First-principles data

r2SCAN+rVV10 run on Al2AsP (I-42d), (103) surface finished: surface energy = 1.33 J/m2
r²SCAN run on Li₃Cu₁₃ (Amm2, no. 38), (001) face finished: surface energy = 1.38 J/m2
r2SCAN+U+rVV10 run on Ti2SnO6 (Pbcn), (010) surface finished: surface energy = 1.54 J/m2
r2SCAN+rVV10 run on NaAu₄F₅ (I4/m, no. 87), (211) face (remark: perhaps lowered by a distortion) finished: surface energy = 0.29 J/m2
r²SCAN run on Ho₂O₂Se (I4/mmm, no. 139), (103) face finished: surface energy = 0.93 J/m2
r²SCAN run on Ca(N₃)₂ (Fddd, no. 70), (021) face finished: surface energy = 0.33 J/m2
r²SCAN run on Ti₁₀OsSb₅ (I422, no. 97), (211) face finished: surface energy = 1.58 J/m2
r²SCAN run on Gd₂Mo₂O₇ (Fd3̄m, no. 227), (331) face finished: surface energy = 1.36 J/m2